Formula & Symmetry & System & Theory & Remark & Calculated widest gap near the Fermi level [eV] & Calculated gap between filled and empty levels [eV] \\
\hline
Cd$_{2}$HgZn$_{3}$Se$_{6}$ & Cm & neutral vacant selenium site ($\mathrm{Va_{Se}}$) (next to 2 Cd and 2 Zn), 36-atom cell & DD-r²SCANH & doubtful: the step to a band edge, which was taken from another method's bands, may not hold here & 2.168 & 2.168 \\
Cs$_{2}$AgVS$_{4}$ & Fddd & - & TM & - & 1.528 & 1.528 \\
La$_{3}$CuSnS$_{7}$ & P6$_{3}$ & selenium-on-sulfur substitution ($\mathrm{Se_{S}}$) (site 3 of 3), 1 in 28 & HSE & - & 2.925 & 2.925 \\
NaBS$_{2}$ & R$\bar{3}$c & tellurium-on-sulfur substitution ($\mathrm{Te_{S}}$) (2-fold site), 1 in 24 & HSE & - & 3.490 & 3.490 \\